Crystal; Symmetry; Theory; Remark; Energy of mixing from ZnBi2O6 and CdBi2O6 in the Pmn21 structure [meV/atom]
ZnCdBi4O12; Pm, monoclinic; SCAN; doubtful: it includes the strain energy of another functional's geometry; 7.392